Task: estimate the r2SCAN result for Ba2IrO6 [No. 225] (remark: doubtful).
Answer: shortest O nearest-neighbour distance 1.865 angstrom and d_max from O to its first coordination shell 1.865 angstrom

Task: estimate the N12-SX result for H9Li2MgNi3 [No. 164].
Answer: density of states within about 0.4 eV of the Fermi energy 0.109 states/eV per atom